Calculations on ZrRhAs [Pnma, No. 62] with LAK (remark: doubtful: it includes the strain energy of another functional's geometry) yield an energy of formation of -1.1 eV/atom.
With PBEsol+DMFT, we obtain for P substituting for S (4-fold site) in MgMnBi2S4Br2 [C2/m, No. 12] (substitution level 1/12) (remark: not the ground state) a largest lasting moment of a d shell in the paramagnet of 4.797 μB and a largest instantaneous moment of a d shell of 4.818 μB.
Calculations on Rb2SeCl6 [Fm-3m, No. 225] with DFT-r2SCAN yield a calculated widest gap near the Fermi level of 2.666 eV and a calculated gap between filled and empty levels of 2.666 eV.
Calculations on a freestanding sheet of Ca2CdI6 [C2/m, No. 12] (1-layer) with rVV10 yield a cleavage energy of 0.2 J/m2.
With optPBE-vdW, we obtain for Ni substituting for Au (site 2 of 3) in Y2Au4ZnGa3 [C222, No. 21] (substitution level 1/12) (remark: doubtful: it includes the strain energy of another functional's geometry) a substitution energy of 0.0 eV.
With r²SCAN+rVV10, we obtain for Na substituting for Pb in alpha-PbO [P4/nmm] (1 in 16) a lattice constant a of 3.980 Å, a lattice constant c of 4.965 Å, a mean distance from the doped site to its 4 nearest neighbours of 2.275 Å and a change in volume per atom of -0.826 %.
With DFT-r2SCAN, we obtain for a (100)-oriented CeSbTe surface [P4/nmm, No. 129] (8.6 Å thick film) (remark: doubtful: the cell isn't fully relaxed) a work function of 4.2 eV.
Calculations on a (111)-oriented Cu3Sn surface [Pm-3m, No. 221] (6.6 Å thick film) with r²SCAN+SOC yield a surface energy of 0.8 J/m2.
Calculations on Zr substituting for La in NaLa2FeO6 [R-3, No. 148] (substitution level 1/6) with DFT-r2SCAN yield a lattice constant a of 5.655 Å, a lattice constant c of 13.21 Å and a change in volume per atom of -0.433 %.
Calculations on Zn substituting for Ag in TbAgCu4 [F-43m] (1 in 4) with DFT-r2SCAN yield a density of states within about 0.4 eV of the Fermi level of 1.024 states/eV per atom, a spin polarisation near the Fermi level of -57.25 %, a net spin moment of the cell of 24.58 μB and a largest spin moment on one atom of 6.058 μB.
Calculations on a film, in (110) orientation, of MnPd4Cu4 (around 11 Å in thickness, indices relative to the ordered structure's axes) with DFT-r2SCAN yield a density of states within about 0.2 eV of the Fermi level of 0.371 states/eV per atom, a spin polarisation near the Fermi level of -12.96 % and a largest spin moment on one atom of 4.051 μB.
Calculations on a neutral missing Au atom in Pd5AuIn4 [P4/mmm, No. 123] (40-atom cell, chemical potentials of the pure elements) with PET-OMat-S (machine-learned potential) yield a defect formation energy of 0.9 eV.